First-principles data

Bi2ScAlO6 in P4/mmm, at 3 GPa / DFT (PBEsol) / relative volume variation: -1.598 %
tellurium(VI) oxide (TeO3) in R-3c, at 10 GPa / DFT (PBE) / relative volume variation: -8.933 %
CaZrO2I2 in P4mm, at 2 GPa / PBE+D3(BJ) / relative volume variation: -4.940 %
AuSbO2 in R-3m, at 5 GPa / DFT (PBEsol) / relative volume variation: -4.441 %